anatase (TiO2), Va_{O}-Al_{Ti}, charge +2, spin 1/2, about C1 symmetry, nucleus: O with 3 Ti at 1.92 to 2.00 Å, 2.73 Å from the atom with the most spin by HSE06 (remark: the defect's images may have set the spin's place) => isotropic part of the ¹⁷O hyperfine tensor -7.86 MHz, uniaxial hyperfine constant b of the oxygen-17 nucleus (A∥ = a + 2b) -5.88 MHz, ¹⁷O quadrupole coupling constant -1.14 MHz, asymmetry parameter η 0.89, Voronoi spin population of the atom 0.033 electrons, s-orbital spin population in the atom's PAW sphere 0.001 electrons